Computed values

Task: estimate the PBEsol ΔSCF on r2SCAN+rVV10 geometries result for a surface Si atom (bonded to Cl and 2 Si, and to S of the adsorbate; 1.9 Å below the adsorbate-free surface's top heavy atom; one of 2 alike) beside adsorbed atomic S on silicon (100) surface in the 2×1 reconstruction with one chlorine atom bonded to each dimer atom (coverage 0.85 per nm²) (remark: its lab check passed, but had no case like this; a bond of the surface opens).
Answer: Si 2p3/2 XPS binding energy referred to the vacuum level of the surface before adsorption and calibrated to a single measured peak 106.18 eV and Si 2p3/2 binding energy shift relative to the substrate peak 1.17 eV

Task: estimate the PBEsol ΔSCF on r2SCAN+rVV10 geometries result for a Si atom (in C3H7ClSi; bonded to C and Cl, and to O of the surface) of the adsorbed product of the step O-Si(nPr)Cl2* + H → O-Si(nPr)Cl* + HCl (earlier: Si(nPr)Cl3 binds at O-H and loses Cl as HCl) on SiO2(101) (α-cristobalite, single SiOH: 4.9 nm⁻²) (coverage 0.61 per nm²) (remark: its lab check passed, but had no case like this; the product may have lower forms).
Answer: Si 2p3/2 XPS binding energy referred to the vacuum level of the surface before adsorption and calibrated to a single measured peak 107.58 eV and Si 2p3/2 binding energy shift relative to the substrate peak -0.82 eV